Simulation summary

Formula	Symmetry	System	Functional	Formation energy from the elements [eV atom⁻¹]	observed
monoclinic Rb<sub>2</sub>CuMnCl<sub>6</sub>	C2, monoclinic	-	r2SCAN+U+rVV10	-1.65	-
TlAg6Se3	P63/m	-	GGA-PBE	-0.12	-
monoclinic SeOBr<sub>2</sub>	P2<sub>1</sub>/c, monoclinic	-	r2SCAN+D4	-0.34	SeOBr2 (phase not stated): formation enthalpy = -140 kJ/mol (298.15 K)
Ba2BiIrO6	R-3	-	r²SCAN	-1.90	-
rhombohedral Ti<sub>2</sub>W<sub>2</sub>N<sub>3</sub>	R-3m, rhombohedral	-	r²SCAN	-1.18	-
rhombohedral CaN2Nb	R-3m	-	r²SCAN	-1.38	-
filled β-cristobalite-type CsTaN2	Fd-3m	-	GGA-PBE	-0.91	-
rhombohedral RbScS<sub>2</sub>	R-3m, rhombohedral	-	r²SCAN	-1.99	-
orthorhombic LaRe<sub>2</sub>Ru<sub>2</sub>Si<sub>2</sub>	Cmmm, orthorhombic	no spin	r²SCAN	-0.65	-
triclinic Lu<sub>2</sub>NbO<sub>5</sub>(OH)	P-1, triclinic	no spin	r²SCAN	-3.11	-
CsTlTiO3	P21/m	-	HSEsol	-2.23	-
orthorhombic Bi2Na3Pb2Tm	Fmmm	-	GGA-PBE	-0.31	-
tetragonal GdScSi	I4/mmm, tetragonal	-	r²SCAN	-0.73	-
monoclinic NaLa<sub>2</sub>RhO<sub>6</sub>	P2<sub>1</sub>/c, monoclinic	-	r²SCAN	-2.46	-
cubic Sc<sub>3</sub>SiN	Pm-3m, cubic	-	r²SCAN	-1.23	-
monoclinic CaSeO<sub>3</sub>	P2<sub>1</sub>/c, monoclinic	-	GGA-PBE	-1.80	-